a-InZnO (In:Zn = 2:1), O atom (bonded to 2 In and 2 Zn; 2.81 Å from the defect) at interstitial H (charge -1; as H on metal; nearest metals In at 1.8 Å, In at 1.8 Å, In at 3.2 Å, In at 3.5 Å and In at 3.6 Å); LAK on r2SCAN geometries (remark: such values missed their lab check; a learned potential made the glass; usually not the lowest form at this charge; includes a lasting rearrangement of the glass); ¹⁷O NMR quadrupolar coupling parameter C_Q: 3.66 MHz